formula  space group  method  bulk modulus B0 [GPa]
Ca₂EuB₆  P6/mmm, no. 191  r2SCAN  120